r2SCAN with semicore states gives an In atom (bonded to 5 O at 2.10 to 2.26 Å) in In-Ga-Zn oxide (amorphous, 3:1:1 metal atomic ratio) (defect-free, melt-quenched sample 7) (remark: such values missed their lab check, which had only other elements; a learned potential made the glass) a ¹¹⁵In quadrupole coupling C_Q (eQV_zz/h) of -276 MHz.

HSE06 on r2SCAN geometries gives an In atom (bonded to 5 O and 1 H; to 5 O without the defect; 2.10 Å from the defect) at interstitial H (charge -1; as H on metal; nearest metals Ga at 1.8 Å, In at 2.0 Å, In at 2.1 Å, Ga at 3.0 Å and Ga at 3.6 Å) in a-InGaO (In:Ga = 1:2) (remark: such values missed their lab check, which had only other elements; a learned potential made the glass; usually not the lowest form at this charge) a ¹¹⁵In quadrupole coupling C_Q (eQV_zz/h) of 242 MHz.